Calculated properties

According to r2SCAN+rVV10, the band of the symmetric N-H stretch of hydrogen-bonded NH2 bonded to Al (one mode per cell) at the reacting site after the step N-H* + Hf(NMe2)4 → N-Hf(NMe2)3* + HNMe2 on AlN(101̄0) passivated with one NH₂ group on every outermost Al and one H atom on every outermost N (slab model with a cell area of 0.9 nm²) (remark: noisy force constants; the product may have lower forms; rough for a hydrogen-bonded group) has a ν_anh (Morse estimate) of 3267 cm^-1. At the r2SCAN+rVV10 level, the band of the symmetric N-H stretch of hydrogen-bonded NH2 bonded to Si (6 modes per cell) on NH₂/NH-terminated β-Si₃N₄(101̄0) (4.5 NH₂ nm⁻², 4.5 NH nm⁻²) (slab model with a cell area of 1.3 nm²) (remark: such values missed their lab check in r2SCAN+rVV10; rough for a hydrogen-bonded group) shows a ν_anh (Morse estimate) of 3253 cm^-1. According to r2SCAN+rVV10, the band of the O-H stretch of hydrogen-bonded OH2 bonded to Hf (3 modes per cell) on hydroxylated monoclinic HfO2(-111), with 2.3 terminal OH, 2.3 bridging OH and 2.3 H2O per nm² (1.3 nm² cell) (remark: such values missed their lab check in r2SCAN+rVV10; rough for a hydrogen-bonded group) has a ν_anh (Morse estimate) of 2534 cm^-1. At the r2SCAN+rVV10 level, the band of the O-H stretch of hydrogen-bonded OH bonded to Si (the higher in wavenumber of 2 such; one mode per cell) at the reacting site after the step O-H* + SiMe2(NMe2)2 → O-SiMe2(NMe2)* + HNMe2 on α-cristobalite SiO2(101) with 4.9 single silanols per nm² (1.6 nm² cell) (remark: such values missed their lab check in r2SCAN+rVV10; the product may have lower forms; rough for a hydrogen-bonded group) shows a ν_anh (Morse estimate) of 3336 cm^-1. At the r2SCAN+rVV10 level, the band of the O-H stretch of hydrogen-bonded OH bonded to two Al (one mode per cell) at the reacting site before the step O-H* + Hf(OMe)4 → O-Hf(OMe)3* + MeOH on hydroxylated α-Al2O3(0001), with 15.3 bridging OH per nm² (1.4 nm² cell) (remark: such values missed their lab check in r2SCAN+rVV10; rough for a hydrogen-bonded group) shows a ν_anh (Morse estimate) of 3375 cm^-1.